- Mo12Al3Ir (Fm-3): r2SCAN volume 15.3 Å³/atom
- IrCo6Ni5 (Cmmm): r2SCAN+rVV10 net magnetic moment 1.31 μB/atom
- CsKPb2As2 (P3m1): PBEsol elastic constant C13 14.35 GPa, elastic constant C33 31.17 GPa, elastic constant C44 13.56 GPa, Poisson's ratio (Hill average) 0.264, longitudinal speed of sound in a polycrystal 2.606 km/s, transverse speed of sound in a polycrystal 1.475 km/s
- Ti4PtAl5 (P4/mmm): TPSS (remark: doubtful: it includes the strain energy of another functional's geometry) formation energy -0.53 eV/atom